Crystal, System, Method, Remark, Result
"H-covered Ru(0001) (θ = 1 ML, fcc sites)", "C atom (in C6H18N3Sn; bonded to 3 H and N; one of 6 alike) of reacted Sn(NMe2)4 (split into C6H18N3Sn (on Ru) and C2H7N (with H from the slab, with no bond to the surface)), adsorbed at a surface density of 0.99 × 10¹⁴ per cm²", r2SCAN ΔSCF on r2SCAN+rVV10 geometries, "its lab check passed, but had no case like this; other products may be lower; the hole is probably overscreened in this small cell; a charge-transfer final state, so the main line may lie higher", "EB(C 1s) (EF = 0, calibrated to one experimental line) 285.37 eV"
pristine Cu(111), "C atom (bonded to H and 2 C, and to Cu of the surface) of intact adsorbed hexafluoroacetylacetone (enol), adsorbed at a surface density of 1.14 × 10¹⁴ per cm²", PBEsol ΔSCF on r2SCAN+rVV10 geometries, "its lab check passed, but had no case like this", "EB(C 1s) (EF = 0, calibrated to one experimental line) 284.30 eV"
pristine Mo(110), "C atom (in C5H5Co; bonded to H, 2 C and Co; one of 5 alike) of the adsorbed product of the step Co(C5H5)(CO)* → Co(C5H5)* + CO* (earlier: CoCp(CO)2 dissociates at its bond to CO), adsorbed at a surface density of 0.89 × 10¹⁴ per cm²", r2SCAN ΔSCF on r2SCAN+rVV10 geometries, "its lab check passed, but had no case like this; the product may have lower forms", "EB(C 1s) (EF = 0, calibrated to one experimental line) 284.23 eV"
gaseous dimethylsilane (SiH2Me2), "C atom (bonded to 3 H and Si; one of 2 alike), free molecule", RPBE ΔSCF on r2SCAN+rVV10 geometries, -, "C 1s CEBE (vs. vacuum, calibrated to one measured line) 290.13 eV; shift in C 1s core ionisation energy relative to carbon attached to 4 H in CH4 gas -0.71 eV"
"HfO2(-111) (monoclinic, hydroxylated, 2.3 terminal OH nm⁻² + 2.3 bridging OH nm⁻²)", "C atom (in C2H7HfNO; bonded to 3 H and N; one of 2 alike) of the adsorbed product of the step (O)2Hf(NMe2)2* + H2O → (O)2Hf(NMe2)(OH)* + HNMe2 (earlier: Hf(NMe2)4 binds at O-H and loses NMe2 as HNMe2, then the grafted group loses NMe2 as HNMe2 to another O-H), adsorbed at a surface density of 0.76 × 10¹⁴ per cm²", PBEsol ΔSCF on r2SCAN+rVV10 geometries, "its lab check passed, but had no case like this; the product may have lower forms", C 1s XPS peak position on a binding-energy scale zeroed at the adsorbate-free surface's vacuum level and calibrated with one measured line 290.46 eV
α-cristobalite SiO2(101) with 2.4 OSiMe3 and 2.4 OH per nm², "C atom (in C6H10; bonded to 3 H and C; one of 2 alike) of reacted 3-hexyne (turned into C7H13 (with CH3 from the slab, on Si)), coverage 0.61 per nm²", r2SCAN ΔSCF on r2SCAN+rVV10 geometries, "its lab check passed, but had no case like this; one of several forms of this termination; other products may be lower", C 1s XPS peak position on a binding-energy scale zeroed at the adsorbate-free surface's vacuum level and calibrated with one measured line 289.12 eV
amorphous Si3N4 slab terminated by NH2 (4.3 nm⁻²) and NH (4.3 nm⁻²), "C atom (in C4H8O; bonded to H, O and C, and to N of the surface) of reacted butanal (inserted into a surface Si-N bond), adsorbed at a surface density of 0.86 × 10¹⁴ per cm²", PBEsol ΔSCF on r2SCAN+rVV10 geometries, "its lab check passed, but had no case like this; one small patch, and a learned potential made the glass; the surface is metastable, as it has a lower form; other products may be lower", C 1s XPS peak position on a binding-energy scale zeroed at the adsorbate-free surface's vacuum level and calibrated with one measured line 290.92 eV
bare Rh(111), "C atom (bonded to 3 H and Al, and to Rh of the surface; one of 2 alike) of intact adsorbed AlMe3, coverage 1.01 per nm²", PBEsol ΔSCF on r2SCAN+rVV10 geometries, "its lab check passed, but had no case like this", "EB(C 1s) (EF = 0, calibrated to one experimental line) 283.68 eV"